First-principles data

[DFT (PBE)] TiHf2TaSi4 in No. 47: enthalpy of formation = -0.41 eV/atom
[DFT (PBE)] MoNiSi in No. 216: enthalpy of formation = 0.02 eV/atom